Computed values

## a-SiO2 with an OH site density of 4.1 sites/nm², reaction O-H* + RuCp2 → O-Ru(C5H5)* + CpH (RuCp2 = bis(cyclopentadienyl)ruthenium) at a full inhibitor layer of acetic acid (bound by AcOH + OH* → C2H3O2* + H2O; 3.4 per nm²), 1.45 nm² supercell, gas pressure 10 Pa
transition-state theory on optB88-vdW//r2SCAN+rVV10 results
remark: not checked against measurements; an unconfirmed saddle; one patch of a glass that a learned potential made; the separated products may be too high; the slab has a lower form; with estimated vibrations
log10 of the net turnover frequency in s⁻¹ at 150 °C, neglecting competing reactions: -28.5
log10 of the net turnover frequency in s⁻¹ at 250 °C, neglecting competing reactions: -23.2
log10 of the net turnover frequency in s⁻¹ at 350 °C, neglecting competing reactions: -19.6

## a-Si3N4 with 4.3 NH2/nm² and 4.3 NH/nm², reaction N-H* + Mo(NtBu)2(NMe2)2 → N-Mo(NtBu)2(NMe2)* + HNMe2 (Mo(NtBu)2(NMe2)2 = bis(tert-butylimido)bis(dimethylamido)molybdenum) at a full inhibitor layer of acetic acid (bound by AcOH + NH2* → C2H3O2* + NH3; 4.3 per nm²), less one molecule per cell,, 1.16 nm² supercell, gas pressure 10 Pa
transition-state theory on ωB97M-V//r2SCAN+rVV10 results
remark: not checked against measurements; an unconfirmed saddle; its edge-sharing tetrahedra may be unusually reactive; one patch of a glass that a learned potential made; the separated products may be too high; the slab has a lower form; with estimated vibrations
log10 of the net turnover frequency in s⁻¹ at 150 °C, neglecting competing reactions: -12.1
log10 of the net turnover frequency in s⁻¹ at 250 °C, neglecting competing reactions: -11.1
log10 of the net turnover frequency in s⁻¹ at 350 °C, neglecting competing reactions: -10.3

## clean (110) facet of W, reaction Hf(NMe2)4 → C8H23HfN4* + H* (by C-H scission; Hf(NMe2)4 = tetrakis(dimethylamido)hafnium) at a full inhibitor layer of trimethoxy(propyl)silane (bound by Si(nPr)(OMe)3 → SiC5H13O2* + CH2O* + ½ H2; 2.0 per nm²), less one molecule per cell,, 1.48 nm² supercell, gas pressure 10 Pa
transition-state theory on optB88-vdW//r2SCAN+rVV10 results
remark: not checked against measurements; the reference layer relaxed to a lower form; with estimated vibrations
log10 of the net turnover frequency in s⁻¹ at 150 °C, neglecting competing reactions: 4.1
log10 of the net turnover frequency in s⁻¹ at 250 °C, neglecting competing reactions: 4.1
log10 of the net turnover frequency in s⁻¹ at 350 °C, neglecting competing reactions: 4.0

## amorphous Al2O3 with 7.2 OH per nm², reaction AcOH → OAc* + H* (by O-H scission; AcOH = acetic acid), 1.11 nm² cell, gas at 10 Pa
transition-state theory on rev-vdW-DF2//r2SCAN+rVV10 results
remark: this method missed its lab check on sticking probabilities; includes a surface proton's move; one patch of a glass that a learned potential made; the product can fall back, so it assumes a further step that takes 1 s; the slab has a lower form
log10 of the net turnover frequency in s⁻¹ at 150 °C, neglecting competing reactions: 0.2
log10 of the net turnover frequency in s⁻¹ at 250 °C, neglecting competing reactions: -1.3
log10 of the net turnover frequency in s⁻¹ at 350 °C, neglecting competing reactions: -3.2
log10 of the net turnover frequency in s⁻¹ at 450 °C, neglecting competing reactions: -4.5